We ran PBEsol+U on 1T-Li2NiO2 (120° spiral magnetic order) and found that its largest spin moment on one atom is 1.729 μB and its energy relative to the parallel start is 12.21 meV per Ni atom.
When Eu2O3 (space group P-3m1) (on the lattice of Lu2O3) is calculated with hybrid DFT (HSE06), the largest spin moment on one atom is 5.907 μB.
We ran DFT (r2SCAN) on TaMo3O8 (space group R-3) (remark: doubtful: the result may have an error that comes from the set-up or the analysis) and found that its largest spin moment on one atom is 1.565 μB.
We ran hybrid DFT (HSE06) on MgMnSe2 (space group P-4m2, no. 115) (at 6 gigapascals) and found that its largest spin moment on one atom is 4.442 μB.
When CrMo2NPt (space group P4/mmm, no. 123) is calculated with HSE12s (remark: doubtful), the largest spin moment on one atom is 3.103 μB.
When Ca2RuCuO6 (space group R3) is calculated with DFT-PBEsol (remark: doubtful), the largest spin moment on one atom is 1.120 μB.
We ran optB86b-vdW on Mg2NiGaO6 (space group R3) (on the lattice of Mg2PtGaO6) and found that its largest spin moment on one atom is 0.214 μB.
When O6ScTiY2 (space group R-3, no. 148) is calculated with hybrid DFT (HSE06), the largest spin moment on one atom is 0.644 μB and the median energy of the optical transitions is 9.660 eV.
When As2La2MnS2Zn (space group P-4m2, no. 115) (ε_biax = +1% in the (100) plane) is calculated with DFT-PBEsol, the largest spin moment on one atom is 3.662 μB, the energy relative to the unstrained cell is 0.825 meV/atom and the mean in-plane stress, positive in tension is 0.718 GPa.
When CaLaIrCo (space group Amm2) is calculated with HSE12s, the largest spin moment on one atom is 1.949 μB.
We ran DFT-PBEsol on Sn4V (space group I-42m, no. 121) (-1% axial strain in the [100] direction) (remark: doubtful) and found that its largest spin moment on one atom is 1.228 μB.
We ran hybrid DFT (HSE06) on Ba2MnO8P2 (space group C2/m, no. 12) (ε_biax = +0.8% in the (001) plane) and found that its largest spin moment on one atom is 4.363 μB, its energy relative to the unstrained cell is 0.930 meV/atom and its mean in-plane stress, positive in tension is 1.108 GPa.